rutile hafnium oxide, (001) surface plane, 9.6 Å slab by DFT-PBEsol => EA 2.07 eV; vs experiment: HfO2 (phase not stated): electron affinity 2.7 eV
SbAsTe3 [Pnma], sheet, 3 layers by r²SCAN+D3(BJ)-ATM => EA 4.17 eV
monoclinic Mo1 S6 Sn1 W1 [Cm], freestanding sheet, layer count 1 by rev-vdW-DF2 => EA 5.41 eV
monoclinic F3 In1 Tl1 [C2/m], (010) surface plane, 4.4 Å slab by DFT-r2SCAN => EA 3.12 eV
HfSnSSe3, neutral Se vacancy (site 3 of 3) in a sheet, 24-atom cell by MS1 (remark: doubtful) => EA 5.09 eV
rhombohedral Al1 As3 In4 Sb2 [R3m], (112̄0) surface plane, 4.4 Å slab by HSE12 (remark: doubtful: this k-mesh is coarse for a metal) => EA 3.37 eV
α-cristobalite GeO2 [P41212], (001) surface, 9.0 Å film by DFT-r2SCAN => EA 5.62 eV
Cs1 Li1 Pb1 Se2, film, in (001) orientation,, ~10 Å thick, indexed on the ordered crystal's axes by DFT-r2SCAN => EA 2.07 eV
Se1 Sn1 Te1 Zn1, freestanding sheet by SOGGA (remark: doubtful) => EA 4.50 eV
tetragonal N2 O1 Zr2 [I4/mmm], (101) surface plane, 11.3 Å slab by DFT (LDA) => EA 3.29 eV
monoclinic Al3 As3 In2 P2 [C2], (100) surface plane, 13.6 Å slab by DFT-HSE06 => EA 3.20 eV
monoclinic Ba2 Se8 Ti3 [C2/m], (110) surface plane, 19.8 Å slab by DFT-PBEsol => EA 3.81 eV
monoclinic Mg1 S4 Zn3 [Cm], (010) surface plane, 3.8 Å slab by DFT-r2SCAN => EA 2.89 eV
monoclinic Cl2 Co2 O3 Te1 [P2₁/m], freestanding sheet, layer count 1 by DFT-r2SCAN => EA 5.85 eV
cubic Co4 In1 O8 [F4̄3m], (001) surface plane, 4.1 Å slab by DFT-HSE06 (remark: doubtful: differences from other cells or methods may come from unequal k-meshes, smearings or other settings) => EA 5.51 eV
orthorhombic As1 Ir1 Te1 [Pca2₁], (010) surface plane, 6.2 Å slab by DFT-HSE06 => EA 4.09 eV
CaO [P63/mmc], (10-11) surface, 8.3 Å film by DFT-HSE06 => EA 2.53 eV; vs experiment: CaO (Fm-3m): electron affinity 0.8 eV (approximate)
tetragonal F8 Fe2 Hf1 [I4̄2m], (110) surface plane, 7.0 Å slab by HISS => EA 3.04 eV
YMoN3 [Ama2], (100) surface, 11.2 Å film by DFT-HSE06 => EA 2.60 eV
trigonal yttrium fluoride [P3̄c1], (0001) surface plane, 10.4 Å slab by DFT-HSE06 => EA 1.09 eV
trigonal Al1 La1 O6 W1 [P312], (112̄0) surface plane, 7.6 Å slab by HISS+SOC => EA 3.33 eV
rhombohedral indium monotelluride [R3̄m], freestanding sheet, number of layers: 3 by HSEsol => EA 4.05 eV
monoclinic K1 Li1 Mg1 O2 [C2/m], (100) surface plane, 9.3 Å slab by r²SCAN+D4 => EA 1.27 eV
orthorhombic Bi1 N1 O4 [Aem2], freestanding sheet, layer count 1 by SG4 => EA 5.18 eV
monoclinic Bi1 Ca1 Cl1 O2 [P2₁/m], (010) surface plane, 8.2 Å slab by r²SCAN+D4+SOC => EA 2.64 eV
In4GaAs4Sb [Imm2], (100) surface, 8.6 Å film by GAM => EA 3.93 eV
monoclinic Hf1 Mg1 O6 Y2 [P2₁/c], (010) surface plane, 8.5 Å slab by r²SCAN+D3(BJ) => EA 2.37 eV
rhombohedral Cd1 Hg3 Se2 Te2 [R3m], (112̄0) surface plane, 11.2 Å slab by DFT-PBEsol => EA 4.59 eV
monoclinic uranyl metaborate [C2], freestanding sheet, number of layers: 3 by r²SCAN+D4 => EA 5.57 eV
Ga2Te5 [I4/m], (101) surface, 20.6 Å film by DFT-PBEsol => EA 4.26 eV
scandium iodide, Ti-on-Sc substitution (TiSc) in a sheet, site fraction 1/8 by DFT-HSE06 => EA 4.14 eV
monoclinic Al2 Sn4 Sr3 [C2/m], (010) surface plane, 4.5 Å slab by DFT-r2SCAN => EA 3.50 eV